- Ga₂Al₂B₂Sb₃P₃ [C2]: LDA atomic volume 20.2 Å³ per atom